Computed values

crystal; symmetry; system; method; remark; result; observed
cubic PtPb2; Pa-3, No. 205; -; PBE; -; mean atomic volume 26.9 Å³/atom; -
orthorhombic SrBiO2I; Cmcm, No. 63; temperature: 300; PET-MAD, anharmonic (SCPH), static frequency at 300 K, on a structure that the potential relaxed and DFT didn't; -; static ω(Γ) of the lowest optical branch at T = 300 K (SCPH, MLIP) 52 cm⁻¹; -
PdCd4; Im-3m; -; r2SCAN; -; net spin moment 0.00 μB per atom; -
TaO2I; Cmcm; -; r2SCAN+rVV10; -; mean atomic volume 20.8 Å³/atom; -
rhombohedral NiGeS; R3, No. 146; -; r2SCAN; without LO-TO splitting; top zone-centre optical mode 379 cm⁻¹; -
tetragonal CsAuZn; P4/nmm, No. 129; -; r2SCAN; -; mean atomic volume 30.6 Å³/atom; -
tetragonal cesium trichlorochromate(II) (CsCrCl3); I4/mcm, No. 140; -; HSE06+D3; -; "largest atomic magnetic moment 3.44 μ_B; spontaneous magnetization 0.00 T; energetic preference for ferromagnetism over the lowest-lying alternative ordering -7 meV per magnetic atom"; CsCrCl3 (phase not stated): ordered moment = 3.2 μB (for Cr, neutron diffraction)
rhombohedral antimony telluride iodide (SbTeI); R3m, No. 160; start: r²SCAN; G0W0 from r2SCAN; -; "minimum over k of E_c(k) − E_v(k) in r2SCAN-based G0W0 1.30 eV; offset of the smallest direct gap above the band gap in G0W0 starting from r2SCAN 0.03 eV"; -
hexagonal YZnSb; P63/mmc, No. 194; -; r2SCAN; -; "solar absorption efficiency of a flat surface 41 %; −ε_1/ε_2 at 555 nm 0.41; R at 555 nm 63 %; daylight transmittance at a film thickness of 10 nm 30 %; polarised reflectance contrast ΔR at 555 nm 3 points"; -
rhombohedral AsTe3; R-3m, No. 166; -; optB86b-vdW; -; E_form 0.03 eV per atom; -
cubic tantalum(IV) carbide; -; -; r2SCAN; -; "ρ_calc 14.43 g/cm^3; energy above the convex hull of competing phases -32 meV/atom; cohesive energy (E_coh) 8.47 eV per atom; Fermi-level density of states 0.30 per eV per atom"; density = 14.48 g/cm³ (theoretical (fully dense)), cohesive energy = 1635 kJ/mol, or 8.473 eV per atom (B1)
Sb2SeI; P-3m1; -; r2SCAN with spin-orbit coupling; -; E_inv (r2SCAN, negative for inverted bands) -0.21 eV; -
cubic HfMoTc2; Fm-3m, No. 225; -; PBEsol; -; 300 K nanowire resistivity for a square cross section 8 nm on a side 34.6 μΩ-cm; -
orthorhombic ordered LuOI0.5Br0.5; Pmm2, No. 25; -; r2SCAN; or more; largest principal effective mass of holes 50 mₑ; -
CaSbBr; P4/nmm; -; r2SCAN+rVV10; -; net spin moment 0.00 μB per atom; -
monoclinic silver antimony disulfide (AgSbS2); C2/c, No. 15; -; r2SCAN; -; E_form -0.23 eV per atom; AgSbS2 (phase not stated): formation enthalpy = -103 kJ/mol (298 K, EMF)
KLa2CuSeS3; Cmcm; -; r2SCAN; -; "ρ_calc 4.31 g/cm^3; energy above the convex hull of competing phases 3 meV/atom; cohesive energy (E_coh) 4.92 eV per atom"; -
orthorhombic Mg2SnS4; Cmmm, No. 65; -; r2SCAN with independent particles and r2SCAN's gap; -; "independent-particle electronic dielectric constant 5.99; variation of the optical absorption onset with polarisation 0.05 eV"; -
cubic RbCdF3; Pm-3m; -; r2SCAN; without LO-TO splitting; top zone-centre optical mode 418 cm⁻¹; -
LiPd2H; R-3m; -; r2SCAN; -; net spin moment 0.00 μB per atom; -
hexagonal La3AgSnS7; P63, No. 173; -; r2SCAN; -; net spin moment 0.00 μB per atom; -
orthorhombic KLi2Sb; Pmmn, No. 59; -; r2SCAN with spin-orbit coupling; -; E_inv (r2SCAN, negative for inverted bands) 1.39 eV; -
monoclinic Ta3TeSe5; Cm, No. 8; -; r2SCAN+rVV10; -; net spin moment 0.00 μB per atom; -
tetragonal Sr4Sb4I3; I4/mmm, No. 139; -; r2SCAN; -; "solar absorption efficiency of a flat surface 46 %; −ε_1/ε_2 at 633 nm 0.13; R at 633 nm 55 %; daylight transmittance at a film thickness of 10 nm 74 %"; -